Simulation summary

We ran r²SCAN on AgHg (Pnma, orthorhombic) and found that its total magnetic moment per atom is 0.00 μB/atom.
When NaCuTe (P2₁/m, monoclinic) is calculated with r2SCAN+rVV10, the total magnetic moment per atom is 0.00 μB/atom.
We ran r2SCAN+rVV10 on Ba₃Th₃Sb₂As₄ (P3̄m1, trigonal) and found that its total magnetic moment per atom is 0.00 μB/atom.
When RbTlSb₂Te₄ (R3̄m, rhombohedral) is calculated with r2SCAN+rVV10, the total magnetic moment per atom is 0.00 μB/atom.
When TiWO2(PO4)2 (Pc) is calculated with r2SCAN+rVV10, the total magnetic moment per atom is 0.00 μB/atom.
We ran GGA-PBEsol on La₃B₂N₃ (P2/m, monoclinic) and found that its total magnetic moment per atom is 0.00 μB/atom.
We ran r²SCAN on Sr2CuBeSi2 (P-6m2) and found that its total magnetic moment per atom is 0.00 μB/atom.
We ran r²SCAN on Li₂Mg₅Hf₁₀N₁₆ (R3̄m, rhombohedral) and found that its total magnetic moment per atom is 0.00 μB/atom.